compound & case & method & remark & result \\
\hline
one Cr atom on free-standing graphene with a trivacancy & - & HSE06+rVV10 on r2SCAN+rVV10 geometries & the same calculation in r2SCAN+rVV10 missed its lab check & adsorption energy at the most stable site, relative to the isolated atom (positive = bound) 5.36 eV; energy relative to an adatom on the pristine sheet at its deepest site -5.11 eV \\
cuprite (Cu2O) & Ag incorporated on the Cu sublattice (Ag_Cu) & DFT (r2SCAN) & - & shortest Ag–O separation, defect charge 0 2.11 Å; distance of the Ag atom from the lattice site, charge 0 0.01 Å \\
W(110) (bare) against a-Si3N4 terminated by NH2 at 4.3 per nm² and NH at 4.3 per nm² & initial uptake of MoCl5 after the inhibitor butyl(dimethylamino)dimethylsilane (100 Pa; a full layer wherever it stays), precursor gas at 10 Pa & transition-state theory on r2SCAN+rVV10 (no better than guessing on published processes) & this method missed its lab check on sticking probabilities; first steps on ideal surfaces, not a film's selectivity; one patch of a glass that a learned potential made; the slab has a lower form; this approach missed its lab check on selectivity; uptake on Si3N4 may be too high; uptake on W(110) is rough & log10 of the relative uptake rate on W(110) versus Si3N4 at 250 °C 0.0; log10 of the relative uptake rate on W(110) versus Si3N4 at 400 °C 0.1; log10 of the relative uptake rate on W(110) versus Si3N4 at 550 °C 0.5 \\
180° wall between polar domains on the (21-30) plane of wurtzite MgSe & IDB* wall with one kink per 2.5 unit cells, moving by kink propagation, -3% biaxial strain in the basal plane & r2SCAN+rVV10 & not checked against measurements & domain wall energy per unit area 122.9 mJ/m²; domain-wall sideways-motion barrier per unit area (entire wall advancing one step) 85.4 mJ/m²; activationless field for motion of the whole domain wall at 0 K 24 MV/cm; ΔP across the domain wall 112.4 μC cm⁻² \\
gas-phase MoBr(CO) fragmentation yielding MoBr and CO & - & r2SCAN-D4//ωB97X-D3(BJ) & not checked against measurements & bond dissociation energy D_0 1.65 eV \\
Ge(111) with one Cl on each top Ge atom & etch step (*Ge)3GeCl + Cl(g) → (*Ge)2GeCl2 + *Ge• (Cl• breaking the Ge-Ge back bond), surface unit cell of 1.25 nm² & r2SCAN+rVV10 & this method missed its lab check on barriers; a barrierless path may exist; a lower path may exist; its electronic state is in doubt; semilocal DFT tends to lower or remove radicals' barriers; the saddle may be that of another motion; without the halogen atom's spin-orbit coupling & relative energy of the transition state, with the separated reactants as zero 0.05 eV \\
surface reaction IrF4_ads → IrF3_ads + F_ads on IrAl(110), Al/Ir termination & - & RPBE//rev-vdW-DF2 & this method puts whole depositions too far uphill & reaction energy for separately adsorbed reactants and products -0.53 eV \\
hydroxylated α-cristobalite SiO2(101) (4.9 OH/nm², single silanols) & etch step (*O)SiF3 + CH2F2(g) → *OCH2F + SiF4(g) (CH2F2 breaking the last Si-O back bond; once the site has reacted with 2 HF), 1.63 nm² supercell & transition-state theory on r2SCAN+rVV10 & this method missed its lab check on barriers & log10 of the elementary-step rate per free surface site in s⁻¹ from the gas at p = 1 Torr and T = 25 °C -33.1; log10 of the elementary-step rate per free surface site in s⁻¹ from the gas at p = 1 Torr and T = 250 °C -19.0; log10 of the elementary-step rate per free surface site in s⁻¹ from the gas at p = 1 Torr and T = 600 °C -11.2; log10 k (k in s⁻¹, reaction from the adsorbed state, 25 °C) -29.1; log10 k (k in s⁻¹, reaction from the adsorbed state, 250 °C) -12.3; log10 k (k in s⁻¹, reaction from the adsorbed state, 600 °C) -3.3 \\
FeO + F⁺ + 2e⁻ channel in the electron ionization of gas-phase FeOF & - & r2SCAN-D4//ωB97X-D3(BJ) & not checked against measurements; a ground state's spin is unsure & thermochemical threshold at 0 K 22.54 eV \\
thermal ALD of NiSi on Ni/Si-terminated NiSi(111) from Ni(CH2CHCH2)Cp, then SiH4, then H2 & doses: 10 Pa for 2 s then 100 Pa for 10 s then 100 Pa for 10 s, with 5 s purges & a mean-field microkinetic model on optB88-vdW//rev-vdW-DF2 (worse than guessing on published processes) & this model missed its lab check; the model has no sink for the precursor's carbon, so any that stays limits growth; no growth of NiSi, with solid C favoured; that may be false, as this functional puts deposition too far uphill; not yet steady & net Ni growth per cycle at 100 °C 0.00 atoms/nm²; net Si growth per cycle at 100 °C 0.00 atoms/nm²; net Ni growth per cycle at 200 °C 0.023 atoms/nm²; net Si growth per cycle at 200 °C 0.024 atoms/nm² \\
interstitial F in amorphous InGaZnO4 (cooled at 3 K/ps) & charge -1, as a fluoride ion, with F bonded to Ga at 1.99 Å, In at 2.19 Å & DFT (r2SCAN) & a learned potential made the glass & highest harmonic vibrational frequency of the defect atoms (host fixed) 345 cm-1; q_Bader of that F -0.80 e \\
zinc-blende SiC & C monovacancy (V_C), 3C polytype, charge +1, spin 1/2, about Cs symmetry, nucleus: Si with 4 C at 1.87 to 1.88 Å, 4.5 Å from the atom with the most spin, mean of 4 alike & hybrid DFT (HSE06) & - & site spin magnetisation (Voronoi-cell integration) 0.004 electrons; site-projected net spin of s character (PAW sphere) 0.001 electrons; p-projected spin magnetization within the atom's PAW sphere 0.001 electrons \\